formula & space group & system & theory & remark & result \\
\hline
Ta(110) with 4.9 Cl per nm² on its terrace & - & etch step *TaCl2 + *Cl → TaCl3(g) (the Ta is an adatom, and takes Cl from the terrace), 1.23 nm² cell & r2SCAN+rVV10 & - & zero-point correction to the activation barrier -0.01 eV; zero-point correction to the reaction energy (to the separated products) -0.03 eV \\
A-lanthanum sesquioxide & - & Fe substituting for La (Fe$_{\mathrm{La}}$), net spin 4 μB at charge -1 and 3 μB at charge -2 & HSE06 & it has rearranged away from the named sites; one vibration describes it poorly; from an extrapolated curve; such values missed their lab check & Huang Rhys factor (charge -2, from the geometry of charge -1) 69 \\
H-adatom-decorated Mn_Mo in isolated 1L 2H-MoSe$_2$ & - & - & r2SCAN+rVV10 & such values missed their lab check & transition level above valence band (-1/-2) 2.27 eV; transition level below conduction band (-1/-2) -0.70 eV; transition level relative to the vacuum level (-1/-2) -3.31 eV \\
amorphous GaZnO_x (Ga/Zn = 2/1) & - & O atom (bonded to 1 Ga and 3 Zn; 2.68 Å from the defect) at an O vacancy holding one H (charge -1; as H on metal; the missing O was bonded to 2 Ga and 2 Zn; nearest metals Ga at 1.8 Å, Zn at 2.1 Å, Zn at 2.1 Å, Ga at 2.4 Å and Ga at 3.3 Å) & r²SCAN & not checked against measurements; a learned potential made the glass; metals trap two of the electrons; includes a lasting rearrangement of the glass; without the cell's charged background, about 0.2 eV higher per unit of positive charge; with the core hole its sign may differ & initial-state O 1s binding-energy shift (relative to its element's mean in the defect-free film) -0.35 eV; initial-state O 1s binding-energy shift (relative to the same atom without the defect) 0.27 eV \\
a single Zn adatom on Mg(0001) & - & - & r2SCAN+rVV10 & - & energy change on exchange with a surface atom -0.390 eV \\
solid Gd(C13H32N3Si2)2(C6H16NSi) (C13H32N3Si2 has SMILES CC(C)N=C([N-]C(C)C)N([Si](C)(C)C)[Si](C)(C)C, C6H16NSi has SMILES CC(C)[N-][Si](C)(C)C) & - & molecular crystal, space group P21/c, 4 formula units per primitive cell, hypothetical packing copied from the Ce analogue & rev-vdW-DF2 & - & mean Gd-N bond length 2.372 Å; shortest intermolecular H-H contact 1.98 Å; shortest intermolecular C-H contact 2.81 Å; shortest intermolecular C-C contact 3.61 Å \\
amorphous In-Ga-Zn oxide (In:Ga:Zn = 3:2:1) & - & O atom (neighbours Ga at 1.84 Å (which has 4 O), Zn at 1.96 Å (4 O), In at 2.04 Å (4 O); 2.72 Å from the defect) at an O vacancy (charge +2; the missing O was bonded to 2 In and 1 Zn; nearest metals In at 2.3 Å, In at 2.6 Å, Zn at 2.8 Å, Ga at 2.9 Å and Ga at 3.4 Å) & r2SCAN with a full core hole & such values missed their lab check; a learned potential made the glass & shift of the onset of the O K-edge absorption (relative to the same atom without the defect) -0.67 eV; shift of the centroid of the O K-edge absorption (relative to the same atom without the defect) -0.19 eV \\
TiN(111), with a full layer of NH in the places of the next N & - & surface N atom (bonded to 2 H and 3 Ti; donating 2 H bonds to N; 0.2 Å above the adsorbate-free surface's top heavy atom) beside adsorbed atomic H, coverage 1.08 per nm² & RPBE ΔSCF on r2SCAN+rVV10 geometries & its lab check passed, but had no case like this; an idealized termination; the hole is probably overscreened in this small cell & core-level N 1s binding energy (from the Fermi level, calibrated to one measured line) 398.26 eV; core-level N 1s binding-energy shift (relative to the substrate's own line) 1.04 eV \\
an O vacancy with added H near the interface of monoclinic HfO2(001) on amorphous SiO2 & - & 2.0 Å into the amorphous SiO2 from interface 1 & HISS & one site in one model; the passivant doesn't stay bonded at the defect; includes a wider rearrangement of the stack; not checked against measurements & binding energy (positive if bound) relative to a free H atom (charge +2 before and after) 0.41 eV; binding energy (positive if bound) relative to a free H atom (Fermi level at the VBM of monoclinic HfO2) 6.04 eV; binding energy (positive if bound) relative to a free H atom (Fermi level at mid-gap of monoclinic HfO2) 2.78 eV \\
wurtzite aluminium nitride & - & Ca–Mg complex (Ca$_{\mathrm{Al}}$–Mg$_{\mathrm{Al}}$), charge 0, spin 1, about Cs symmetry, nucleus: Al with 4 N at 1.83 to 1.92 Å, 1.92 Å from the atom with the most spin, mean of 2 alike & DD-PBE0 on HSE06 geometries & the ground state is unsure & quadrupole coupling eQVzz/h of ²⁷Al 7.79 MHz; net spin on the atom (in its Voronoi cell) -0.005 electrons \\
IrSi & Pnma & He migration by the interstitial mechanism, on the way He takes a site of Si and pushes that atom out, in the fastest direction, along [010] & r2SCAN + harmonic transition-state theory & not checked against measurements; the barrier within one plane is at rougher settings; one hop wasn't confirmed by a DFT saddle, so a barrier may be higher; most of the impurity would be trapped at vacancies, so a measured diffusivity would be lower & log10 of the diffusivity in m²/s (100 °C) -19.3; log10 of the diffusivity in m²/s (400 °C) -13.3; log10 of the diffusivity in m²/s (800 °C) -10.4; activation energy of diffusion (Arrhenius slope at 400 °C) 1.01 eV; log10 of the diffusion prefactor D0 in m²/s (400 °C) -5.7 \\
alpha-Al2O3 & R-3c & interstitial Cu, charge +2, 1 unpaired electron, no free-carrier scattering, 1e20 defects/cm³, 300 K, relaxation-time approximation & r2SCAN + T-matrix and Boltzmann transport & this method missed its lab check on dopants that give free carriers; the defect's scattering is probably a little low; leaves out scattering by the defect's spin or reorientation & phonon frequency (below which 50% of the heat is carried) 5.3 THz; phonon mean free path (below which 50% of the heat is carried) 29 nm \\
NbSi2 & P6222 & free-standing 1.76 nm thick (0001) film, 8 atomic layers, 300 K, current along [11-20], by projection on atomic spheres & r²SCAN & - & share of the ballistic conductance (layer 1 from the top, Nb/Si) 23.0 %; share of the ballistic conductance (layer 2 from the top, Nb/Si) 12.5 %; share of the ballistic conductance (layer 3 from the top, Nb/Si) 8.3 %; share of the ballistic conductance (layer 4 from the top, Nb/Si) 6.1 %; share of the ballistic conductance (layer 5 from the top, Nb/Si) 7.3 %; share of the ballistic conductance (layer 6 from the top, Nb/Si) 7.0 % \\
bilayer of α-In2Se3-type Al2Se3 (fourfold side down) on α-In2Se3-type Al2Se3 (fourfold side up) in AcBbA CbBaC stacking & - & sites lettered from the bottom, anions in capitals & optB86b-vdW & not checked against measurements; sensitive to the choice of valence shells & energy relative to AcBbA BaAcB stacking -3.87 meV per unit cell; interlayer spacing between the facing atomic planes 3.267 Å \\
amorphous-phase SrTiO$_3$ & - & reaction Sr-O + NH3 → Sr-NH2 + H-O of one molecule with one Sr-O bond, mean over 3 typical bonds & r2SCAN+rVV10 & barely checked against measurements; a learned potential made the glass; probably about 0.2 eV too low, to judge by coupled cluster on molecules; the search is unsure in glasses with a metal; at some sites the attacked bond doesn't fully break & transition-state energy (relative to the free gas and the empty glass) 1.63 eV \\
amorphous SiO$_2$ capped with amorphous Al$_2$O$_3$ & - & Al atom (bonded to 5 O at 1.81 to 2.01 Å; 4.0 Å from the defect's centre; at the interface) at an O vacancy with added 2 H (charge +4; 1.4 Å into the amorphous Al2O3 from the interface) in a stack & PBEsol ΔSCF on HSE06 geometries & atoms' shifts narrowly missed their lab check; one small model of the interface; includes a wider rearrangement of the stack; an unsure alignment; the passivant doesn't stay bonded at the defect; the frozen core made Al's shifts 12% off in test molecules & core-level Al 2p binding-energy shift (relative to the same atom without the defect) 2.96 eV; initial-state part of the Al 2p shift (relative to the same atom without the defect) 2.99 eV; final-state (screening) part of the Al 2p shift (relative to the same atom without the defect) -0.03 eV \\
H loss from SiH$_4$* to give SiH$_3$* and H* on the Si-terminated (112) facet of tetragonal-phase MoSi$_2$ already carrying 16.9 F adatoms per nm² & - & 1.24 nm² cell & r2SCAN+rVV10//rev-vdW-DF2 & the same calculation in rev-vdW-DF2 missed its lab check on clean surfaces' barriers; the surface itself rearranges; the layer rearranges into a higher form than its reference, and a lower one may exist; the layer has a lower arrangement that the search missed; may include a further rebuilding of the surface & reverse activation barrier from the separately adsorbed products 1.19 eV \\
abstraction TiBr$_4$(g) + GeH$_3$(g) → TiBr$_3$(g) + GeH$_3$Br(g) & - & - & PW6B95-D3(BJ)//ωB97X-D3(BJ) & the same calculation in ωB97M-V missed its lab check on transition metals' reaction enthalpies & reaction enthalpy at 298 K -54.0 kJ/mol \\
reaction MoH2Cp2* + H* → MoHCp2* + H2* on Mo(110) & - & - & optB88-vdW//rev-vdW-DF2 & this method puts whole depositions too far uphill; an adsorbate's ring lies on the surface, and has nearly left its metal & reaction energy (each species adsorbed separately) 0.80 eV \\
β-gallium sesquioxide & - & Ca–Li complex (Ca$_{\mathrm{Ga}}$–Li$_{\mathrm{Ga}}$), in its lowest form at each charge & r²SCAN & not checked against measurements & relaxation volume (charge -2, Fermi level at the valence band top) 12.6 Å³; relaxation volume (charge -2, Fermi level at the conduction band bottom) -1.8 Å³ \\
a shorted capacitor of wurtzite GaN (0001) between N-ended VN(111) electrodes & - & 8 cation planes thick, rock-salt VN strained to fit the film, abrupt single-domain model & PBEsol on r2SCAN+rVV10 geometries & not checked against measurements; an electrode reconstructed; sensitive to spin & out-of-plane electric field in the film (negative if it opposes the polarization) 1.3 MV/cm \\
the gas-phase oxidative addition TaHCp2 + HF → TaH2Cp2F & - & - & PW6B95-D3(BJ)//ωB97X-D3(BJ) & the same calculation in ωB97M-V missed its lab check on activation energies; strong spin-orbit coupling is left out & activation enthalpy at 298 K (from separated reactants, singlet path) -27.5 kJ/mol \\
S substituting for Si at the coincidence interface of Si-terminated NiSi2(111) with Ta-terminated WC-type TaN(0001) & - & substituting on the most compressed Si site, one solute atom per 0.88 nm², matched at 7:12 surface cells, rotated by 10.9°, TaN strained by -1% and -1% & r²SCAN & not checked against measurements; an idealized interface, with no sites tried inside the TaN & segregation energy from a substitutional site in bulk NiSi2 (negative if bound) 0.00 eV \\
the aqueous cleavage of the Si-O bond of Si(OH)F2-OSi(OH)3 (a cluster model of SiO2) by water (helped by NH3) & - & 3 further explicit waters, etchant at 1 mol/L, associative path & ωB97M-V/C-PCM//B3LYP-D4 & this method missed its lab check & Gibbs energy of the reactant complex relative to the separated reactants (25 °C) -12.8 kJ/mol; Gibbs energy of the first transition state relative to the separated reactants (Si-O forms and H transfer, 25 °C) 16.7 kJ/mol; Gibbs energy of the intermediate relative to the separated reactants (adduct, 25 °C) -28.3 kJ/mol; Gibbs energy of the second transition state relative to the separated reactants (Si-O breaks, 25 °C) 26.4 kJ/mol; Gibbs energy of the product complex relative to the separated reactants (25 °C) 2.8 kJ/mol \\
MgF$_2$(110) & - & ligand transfer F* + SnCl4 → Cl* + SnFCl3, which hands Cl to a top Mg atom (originally bonded to 5 F), 1.58 nm² cell & ωB97M-V//r2SCAN+rVV10 & r2SCAN+rVV10 missed its lab check on barriers; a higher saddle may lie on the way; a lower path may exist; the product has a lower form; the saddle may be that of another motion & overall barrier (largest rise from any state to a later one, desorption included) 2.77 eV \\
elementary step IrF* → Ir* + F* on Ir(111) in the presence of 3.9 preadsorbed N* per nm² & - & 1.03 nm² cell & optB88-vdW//rev-vdW-DF2 & the same calculation in rev-vdW-DF2 missed its lab check on clean surfaces' barriers & activation barrier from the adsorbed reactant 1.42 eV; reverse activation barrier from the separately adsorbed products 0.42 eV; energy of the transition state less that on the clean surface, both relative to the gas 0.75 eV \\
silicon monovacancy near the interface of Si$_2$N$_2$O with the (001) face of silicon & - & 5.0 Å into the Si from interface 2, at a site bonded to 4 Si & HSE06 & one site in one model; a nearby site is lower; a lower state of another sort isn't counted; this method missed its lab check & transition level above valence band of Si (0/-1) 0.92 eV; transition level below conduction band of Si (0/-1) 0.20 eV; transition level above valence band of amorphous Si2N2O (0/-1) 2.72 eV; transition level below conduction band of amorphous Si2N2O (0/-1) 2.29 eV \\
β-Si$_3$N$_4$(10-10) covered with NH$_2$ (4.5 nm⁻²) and NH (4.5 nm⁻²) & - & band of the N-H stretch of NH bonded to two Si (5 modes per cell) at the reacting site before the step N-H* + HfCl4 → N-HfCl3* + HCl, 1.3 nm² cell & GGA-PBEsol & - & mean length of the stretching bonds 1.027 Å \\
PdSi & Pnma & free-standing 1.12 nm thick (100) film, 16 atomic layers, both faces Si-terminated and cut 0.97 Å above the next Pd layer, 300 K, current along [001] & PBEsol on rescaled r2SCAN geometries & not checked against measurements & ballistic conductance per width 5.26 G₀/nm; ballistic conductance per cross-sectional area 0.367 ×10¹⁵ S/m²; ratio to the bulk's ballistic conductance per area 0.791; ratio to the bulk's conductivity (at the same constant relaxation time) 0.416 \\
WS$_2$ (monolayer) & - & recoil ejection of S from the surface, kick 50° from the outward normal at a random open azimuth to the S atom, which has 3 S-W bonds to the surface and is outermost, 1.39 nm² cell at 0 K & r²SCAN & not checked against measurements & frozen-atom removal energy (to take neutral S far away with every atom frozen) 6.27 eV \\
amorphous InGaO_x (In/Ga = 2/1) & - & In atom (bonded to 5 O at 2.08 to 2.40 Å), defect-free, quenched sample 6 & LAK on r2SCAN geometries & such values missed their lab check, which had only other elements; a learned potential made the glass & quadrupole coupling C_Q of ¹¹⁵In -101 MHz \\
rutile (titanium(IV) oxide) & - & Re substituting for Ti (Re$_{\mathrm{Ti}}$), charge 0, spin 3/2, about D2h symmetry, nucleus: O with 3 Ti at 1.92 to 2.00 Å, 4.62 Å from the atom with the most spin, mean of 4 alike & r2SCAN on HSE06 geometries & the sign means little, as η is near 1 & quadrupole coupling eQVzz/h of ¹⁷O -1.38 MHz \\